Computed values

compound & space group & case & functional & remark & result \\
\hline
zinc hexafluorostannate (ZnSnF6) & R-3 & +1.5% biaxial strain in the (0001) plane & DD-RSH-CAM & - & theoretical bandgap energy 10.8 eV \\
NbTiMo4 & Cmmm & - & r2SCAN+rVV10+SOC & - & V/N 16 Å³ per atom \\
Mg2Sc2Cu & I4/mmm & -1% uniaxial strain along [100] & OFR2 & - & average DOS within approximately ±0.2 eV of the Fermi level 0.726 states/eV per atom \\
Ga3AlAs4 & P-4m2 & - & DFT (PBEsol) & without LO-TO splitting & highest-frequency Γ mode without LO–TO splitting 376 1/cm \\
B3 magnesium selenide & - & -0.8% biaxial strain in the (001) plane & vdW-DF-C09 & - & V/N 27 Å³ per atom \\
ZrSi2O6 & P-31m & - & DFT (PBEsol) & without LO-TO splitting & highest-frequency Γ mode without LO–TO splitting 810 1/cm \\
Cu2Br3Cl & Pm & - & r2SCAN+D3(BJ) & doubtful & bulk elastic modulus 20 GPa \\
K2TlInBr4 & P2/m & - & mTASK & - & theoretical direct gap E_g,dir 5.285 eV \\
trisodium nitride (Na3N) & Pm-3m & - & DFT (PBEsol) & - & theoretical bandgap energy 0.0 eV \\
Cd2Hg2Zn3Te7 & R3m & - & r2SCAN+rVV10 & - & ΔH_f -0.4 eV per atom \\
Ga3AlAs2Sb2 & P3m1 & - & PET-MAD-S 1.6 (machine-learned potential) & - & ΔH_f -0.3 eV per atom \\
Au3P2 & P-4m2 & - & BEEF-vdW & - & V/N 19 Å³ per atom \\